crystal; case; functional; remark; result
ZrO₂:Yb (Pca2₁, 12.5% cation-site substitution, 3.12% of O sites vacant for charge balance); stress-free, one quasi-random Zr28Yb4O62 cell, single domain, axis 1 the long one and 3 along the polarization as counted from fluorite; DFT-r2SCAN; "not checked against measurements; uncertain, as one strain is very soft; functionals disagree widely"; piezoelectric coefficient d33 0.3 pm/V
Mg-Ta co-doped wurtzite GaN with 4.17% Mg and 2.08% Ta on the cation sites; stress-free, one quasi-random Ga45Mg2TaN48 cell, single domain; DFT-HSE06; the same calculation in r2SCAN+rVV10 missed its lab check; "piezoelectric coefficient d33 3.0 pm/V; piezoelectric coefficient d31 -1.5 pm/V; piezoelectric coefficient d15 -3.0 pm/V; d33,f (clamped film, along c) 2.22 pm/V"
Be-Ge co-doped wurtzite AlN with 4.17% Be and 4.17% Ge on the cation sites; stress-free, one quasi-random Al44Be2Ge2N48 cell, single domain; DFT-HSE06; the same calculation in r2SCAN+rVV10 missed its lab check; "piezoelectric coefficient d33 5.0 pm/V; piezoelectric coefficient d31 -2.0 pm/V; piezoelectric coefficient d15 -2.4 pm/V; d33,f (clamped film, along c) 3.85 pm/V"
polar Pca2₁ phase of ZrO₂ with 12.5 cat.% Al and 12.5 cat.% Ta; stress-free, one quasi-random Zr24Al4Ta4O64 cell, single domain, axis 1 the long one and 3 along the polarization as counted from fluorite; DFT-r2SCAN; "not checked against measurements; uncertain, as one strain is very soft"; "piezoelectric coefficient d33 -4.2 pm/V; piezoelectric coefficient d31 -21.3 pm/V; piezoelectric coefficient d32 -1.1 pm/V; piezoelectric coefficient d15 -20.6 pm/V; piezoelectric coefficient d24 6.5 pm/V"
B-Lu co-doped wurtzite AlN with 16.7% B and 16.7% Lu on the cation sites; stress-free, one quasi-random Al32B8Lu8N48 cell, single domain; DFT-HSE06; the same calculation in r2SCAN+rVV10 missed its lab check; "piezoelectric coefficient d33 10.0 pm/V; piezoelectric coefficient d31 -4.3 pm/V; piezoelectric coefficient d15 -2.3 pm/V; d33,f (clamped film, along c) 6.42 pm/V"
hexagonal wurtzite Al₀.₈₃Sc₀.₁₇N with compensating cation and N vacancies at sublattice site fractions of 2.08% and 2.08% respectively; stress-free, one quasi-random Al39Sc8N47 cell, single domain; DFT (LDA); -; "piezoelectric coefficient d33 15.5 pm/V; piezoelectric coefficient d31 -5.4 pm/V; piezoelectric coefficient d15 -3.1 pm/V; d33,f (clamped film, along c) 9.95 pm/V"
polar Pca2₁ phase of Hf₀.₅Zr₀.₅O₂ with 12.5 cat.% In and 12.5 cat.% Ta; stress-free, one quasi-random Hf12Zr12In4Ta4O64 cell, single domain, axis 1 the long one and 3 along the polarization as counted from fluorite; r²SCAN+rVV10; not checked against measurements; "piezoelectric coefficient d33 -2.6 pm/V; piezoelectric coefficient d31 -5.5 pm/V; piezoelectric coefficient d32 -1.6 pm/V; piezoelectric coefficient d15 -4.0 pm/V; piezoelectric coefficient d24 7.0 pm/V; d33,f (clamped film, along c) -4.54 pm/V"
HfO₂:Co (Pca2₁, 3.12% cation-site substitution, 1.56% of O sites vacant for charge balance); stress-free, one quasi-random Hf31CoO63 cell, single domain, axis 1 the long one and 3 along the polarization as counted from fluorite; DFT-HSE06; not checked against measurements; "piezoelectric coefficient d33 -1.4 pm/V; piezoelectric coefficient d31 -3.9 pm/V; piezoelectric coefficient d32 -1.8 pm/V; piezoelectric coefficient d15 -3.7 pm/V; piezoelectric coefficient d24 5.5 pm/V; d33,f (clamped film, along c) -2.97 pm/V"
polar orthorhombic (Pca21) Hf0.5Zr0.5O2 with Gd on 12.5% of the cation sites, Ge on 6.25% of the cation sites and compensating vacancies on 3.12% of the O sites; stress-free, one quasi-random Hf13Zr13Gd4Ge2O62 cell, single domain, axis 1 the long one and 3 along the polarization as counted from fluorite; DFT-PBEsol; not checked against measurements; "piezoelectric coefficient d33 -1.6 pm/V; piezoelectric coefficient d31 1.4 pm/V; piezoelectric coefficient d32 -1.9 pm/V; piezoelectric coefficient d15 6.6 pm/V; piezoelectric coefficient d24 16.9 pm/V; d33,f (clamped film, along c) -1.82 pm/V"
Sr-Ti co-doped wurtzite AlN with 4.17% Sr and 4.17% Ti on the cation sites; stress-free, one quasi-random Al44Sr2Ti2N48 cell, single domain; DFT-HSE06; the same calculation in r2SCAN+rVV10 missed its lab check; "piezoelectric coefficient d33 6.7 pm/V; piezoelectric coefficient d31 -2.6 pm/V; piezoelectric coefficient d15 -3.1 pm/V; d33,f (clamped film, along c) 4.93 pm/V"
wurtzite GaN with 41.7% In on the cation sublattice; stress-free, one quasi-random Ga28In20N48 cell, single domain; DFT-PBEsol; the same calculation in r2SCAN+rVV10 missed its lab check; "piezoelectric coefficient d33 4.7 pm/V; piezoelectric coefficient d31 -2.4 pm/V; piezoelectric coefficient d15 -5.1 pm/V; d33,f (clamped film, along c) 3.16 pm/V"
polar Pca2₁ phase of ZrO₂ with 6.25 cat.% Sc and F on 3.12% of anion sites; stress-free, one quasi-random Zr30Sc2O62F2 cell, single domain, axis 1 the long one and 3 along the polarization as counted from fluorite; DFT (LDA); not checked against measurements; "piezoelectric coefficient d33 -3.1 pm/V; piezoelectric coefficient d31 -0.8 pm/V; piezoelectric coefficient d32 -2.9 pm/V; piezoelectric coefficient d15 -2.2 pm/V; piezoelectric coefficient d24 8.3 pm/V; d33,f (clamped film, along c) -4.35 pm/V"
wurtzite Al₀.₈₃Sc₀.₁₇N with 8.33% Y on the cation sublattice; stress-free, one quasi-random Al36Sc8Y4N48 cell, single domain; DFT-r2SCAN; the same calculation in r2SCAN+rVV10 missed its lab check; "piezoelectric coefficient d33 13.5 pm/V; piezoelectric coefficient d31 -5.2 pm/V; piezoelectric coefficient d15 -3.1 pm/V; d33,f (clamped film, along c) 8.34 pm/V"
polar Pca2₁ phase of ZrO₂ with 6.25 cat.% Sc and 3.12 cat.% Mo; stress-free, one quasi-random Zr29Sc2MoO64 cell, single domain, axis 1 the long one and 3 along the polarization as counted from fluorite; r²SCAN+rVV10; not checked against measurements; "piezoelectric coefficient d33 -2.9 pm/V; piezoelectric coefficient d31 -4.8 pm/V; piezoelectric coefficient d32 -3.4 pm/V; piezoelectric coefficient d15 -4.0 pm/V; piezoelectric coefficient d24 8.7 pm/V; d33,f (clamped film, along c) -5.23 pm/V"
Ca-Si co-doped wurtzite GaN with 25% Ca and 25% Si on the cation sites; stress-free, one quasi-random Ga24Ca12Si12N48 cell, single domain; DFT (LDA); the same calculation in r2SCAN+rVV10 missed its lab check; "piezoelectric coefficient d33 8.4 pm/V; piezoelectric coefficient d31 -3.7 pm/V; piezoelectric coefficient d15 -3.0 pm/V; d33,f (clamped film, along c) 5.20 pm/V"
wurtzite GaN with 16.7% Sc on the cation sublattice, the Sc atoms filling neighboring basal planes in turn; stress-free, Ga40Sc8N48 cell, single domain; DFT (LDA); the same calculation in r2SCAN+rVV10 missed its lab check; "piezoelectric coefficient d33 3.8 pm/V; piezoelectric coefficient d31 -1.8 pm/V; piezoelectric coefficient d15 -5.0 pm/V; d33,f (clamped film, along c) 2.58 pm/V"
wurtzite Al0.67Sc0.33N with Mg on 8.33% of the cation sites and Si on 8.33% of the cation sites; stress-free, one quasi-random Al24Sc16Si4Mg4N48 cell, single domain; DFT (LDA); the same calculation in r2SCAN+rVV10 missed its lab check; "piezoelectric coefficient d33 46.6 pm/V; piezoelectric coefficient d31 -16.1 pm/V; piezoelectric coefficient d15 -2.7 pm/V; d33,f (clamped film, along c) 19.17 pm/V"
wurtzite Al₀.₈₃Sc₀.₁₇N with 16.7% La on the cation sublattice; stress-free, one quasi-random Al32Sc8La8N48 cell, single domain; DFT (LDA); the same calculation in r2SCAN+rVV10 missed its lab check; "piezoelectric coefficient d33 19.7 pm/V; piezoelectric coefficient d31 -7.9 pm/V; piezoelectric coefficient d15 -10.3 pm/V; d33,f (clamped film, along c) 11.13 pm/V"
wurtzite GaN with 20.8% Sc on the cation sublattice; stress-free, one quasi-random Ga38Sc10N48 cell, single domain; DFT (LDA); the same calculation in r2SCAN+rVV10 missed its lab check; "piezoelectric coefficient d33 7.2 pm/V; piezoelectric coefficient d31 -3.1 pm/V; piezoelectric coefficient d15 -3.9 pm/V; d33,f (clamped film, along c) 4.65 pm/V"
polar orthorhombic (Pca21) ZrO2 with Fe on 12.5% of the cation sites and compensating vacancies on 3.12% of the O sites; stress-free, one quasi-random Zr28Fe4O62 cell, single domain, axis 1 the long one and 3 along the polarization as counted from fluorite; DFT-r2SCAN; "not checked against measurements; the polar phase is strongly distorted"; "piezoelectric coefficient d33 -1.8 pm/V; piezoelectric coefficient d31 -3.1 pm/V; piezoelectric coefficient d32 -3.8 pm/V; piezoelectric coefficient d15 -2.9 pm/V; piezoelectric coefficient d24 10.2 pm/V; d33,f (clamped film, along c) -3.88 pm/V"
B-Gd co-doped wurtzite AlN with 16.7% B and 16.7% Gd on the cation sites; stress-free, one quasi-random Al32B8Gd8N48 cell, single domain; DFT-HSE06; the same calculation in r2SCAN+rVV10 missed its lab check; "piezoelectric coefficient d33 9.3 pm/V; piezoelectric coefficient d31 -4.2 pm/V; piezoelectric coefficient d15 -4.0 pm/V; d33,f (clamped film, along c) 5.90 pm/V"
wurtzite GaN with Gd on 41.7% of the cation sites; stress-free, one quasi-random Ga28Gd20N48 cell, single domain; DFT-HSE06; the same calculation in r2SCAN+rVV10 missed its lab check; "piezoelectric coefficient d33 17.5 pm/V; piezoelectric coefficient d31 -8.0 pm/V; piezoelectric coefficient d15 -6.0 pm/V; d33,f (clamped film, along c) 8.37 pm/V"
Na-In co-doped wurtzite ZnO with 8.33% Na and 8.33% In on the cation sites; stress-free, one quasi-random Zn40Na4In4O48 cell, single domain; DFT (LDA); "the same calculation in r2SCAN+rVV10 missed its lab check; the gap is narrow, which makes responses unsure"; "piezoelectric coefficient d33 16.4 pm/V; piezoelectric coefficient d31 -7.8 pm/V; piezoelectric coefficient d15 -15.3 pm/V; d33,f (clamped film, along c) 7.40 pm/V"
wurtzite Zn0.67Mg0.33O with Ca on 4.17% of the cation sites; stress-free, one quasi-random Zn30Mg16Ca2O48 cell, single domain; DFT-HSE06; the same calculation in r2SCAN+rVV10 missed its lab check; "piezoelectric coefficient d33 14.9 pm/V; piezoelectric coefficient d31 -6.6 pm/V; piezoelectric coefficient d15 -9.0 pm/V; d33,f (clamped film, along c) 7.70 pm/V"